Computed values

Calculations on the (11-20) surface of YHfPt4Ga2 (P-6m2) (10.7 Å film) with GGA-PBEsol yield an average DOS within approximately ±0.2 eV of the Fermi level of 0.591 states/eV per atom. With GGA-PBEsol, we obtain for the point defect S_i⁰ in KCu4S3 (P4/mmm, No. 123) (supercell size: 32 atoms) a max. displacement of host atoms of 0.980 Å. Calculations on potassium hexafluorouranate(IV) (P-62m, No. 189) with PBEsol+U yield a maximum local spin moment of 1.682 μ_B. Calculations on the point defect V_Hf⁰ in Hf4InGa (P4/mcc, No. 124) (pure-element reservoirs, 24-atom supercell) with r²SCAN+SOC (remark: doubtful: it includes the strain energy of another functional's geometry) yield an energy of formation of 2.99 eV.